Simulation summary

Within HSE06, Cs4N6BrCl (space group #65) is found to have a mixing enthalpy with respect to P4/mbm Cs2N3Br and P4/mbm Cs2N3Cl of 1.302 meV/atom.